## zinc-blende AlAs (F-43m), interstitial O, charge -2
r2SCAN results
d(O–Al) for the 4 closest Al atoms: 1.97 angstrom
force constant k of the O–Al stretch (4 nearest Al atoms): 1.8 eV/Å²
d(O–As) for the 6 closest As atoms: 2.99 angstrom
force constant k of the O–As stretch (6 nearest As atoms): 2.6 eV/Å²

## wurtzite AlN, interstitial O, defect charge of -2
PBEsol results
O–Al distance (4th to 6th nearest Al atoms): 2.43 angstrom
O–Al stretching force constant for the 4th to 6th nearest Al atoms: -2.9 eV/Å²